Computed values

| Crystal | Symmetry | Case | Functional | E_m(V_Mg) along the lowest-barrier path (MLIP) [eV] |
|---|---|---|---|---|
| ordered MgSe₀.₂S₀.₈ | I4/mmm, #139 | ion: Mg, by: vacancy, directions: 1 | a learned potential (on structures that it relaxed and DFT didn't) | 1.10 |